At the rev-vdW-DF2 level, solid Re(C10H8N)(CO)3 (C10H8N has SMILES C1=C[N-]C(=C2C=CC=C2)C=C1) (molecular crystal, space group P21/c, 4 formula units per primitive cell) (remark: this method missed its lab check on differences between like compounds; probably too high, as the crystal has no thermal expansion or disorder; a very soft mode may overstate the entropy and pressure) shows an entropy of sublimation at 298 K and 1 bar of 247 J/(mol K).
According to rev-vdW-DF2, solid Ti(C18H15As)2Cl4 (C18H15As has SMILES c1ccc([As](c2ccccc2)c2ccccc2)cc1) (molecular crystal, space group P$\bar{1}$, 1 formula unit per primitive cell, idealized ordered version of a disordered crystal) (remark: this method missed its lab check on differences between like compounds; probably too high, as the crystal has no thermal expansion or disorder; a very soft mode may overstate the entropy and pressure) has an entropy of sublimation at 298 K and 1 bar of 352 J/(mol K).
At the rev-vdW-DF2 level, solid MgNb2(C2H6O)2(OEt)12 (C2H6O has SMILES CCO) (molecular crystal, space group P$\bar{1}$, 1 formula unit per primitive cell, idealized ordered version of a disordered crystal) (remark: this method missed its lab check on differences between like compounds; probably too high, as the crystal has no thermal expansion or disorder) shows an entropy of sublimation at 298 K and 1 bar of 338 J/(mol K).
At the rev-vdW-DF2 level, solid Os(C9H5F3N3)2(CO)2 (C9H5F3N3 has SMILES FC(F)(F)c1cc(-c2ccccn2)[n-]n1) (molecular crystal in P2/c with Z = 4 in the primitive cell, ordered approximant of a disordered structure) (remark: this method missed its lab check on differences between like compounds; probably too high, as the crystal has no thermal expansion or disorder; a very soft mode may overstate the entropy and pressure) shows an entropy of sublimation at 298 K and 1 bar of 252 J/(mol K).
At the rev-vdW-DF2 level, solid Cu(C7H11N2)(C6H12) (C7H11N2 has SMILES CC([NH-])=CC1=NCCC1, C6H12 has SMILES C=CC(C)(C)C) (molecular crystal, space group P212121, 4 formula units per primitive cell) (remark: this method missed its lab check on differences between like compounds; probably too high, as the crystal has no thermal expansion or disorder) shows an entropy of sublimation at 298 K and 1 bar of 228 J/(mol K).